First-principles data

| Formula | System | Functional | Remark | Lattice constant along the M–O chain axis [Å] | Halogen-bridged-axis lattice constant [Å] | Distance between the top and bottom atomic planes [Å] | Metal–metal dimerization (long minus short M–M distance across the halogen bridges) [Å] | in-plane 2D polarization [pC/m] | Z_eff per metal atom over its polar displacement [e] |
|---|---|---|---|---|---|---|---|---|---|
| NbOI2-structured monolayer NbOBr2 | +2% strain along the metal-oxygen chains with the halogen-bridged axis fixed, relaxed starting from the polar phase | LDA | not checked against measurements | 3.890 | 6.903 | 4.14 | 0.945 | 148 | 9.9 |